DFT results

Calculations on CoIrNb (P63/mmc) (ε_[11-20] = +3.6%, uniaxial) with DFT-LDA yield a volume of 14 Å³ per atom.